DFT results

Q: What does r2SCAN+rVV10 give for La3MnBi5 in P63/mcm?
A: The mean Bader charge (La) is 1.42 e, the mean Bader charge (Mn) is 0.67 e and the mean Bader charge (Bi) is -0.98 e.

Task: estimate the r2SCAN+rVV10 result for BaHfSe₂S in P4/mmm, No. 123.
Answer: distance to the next valence band 0.00 eV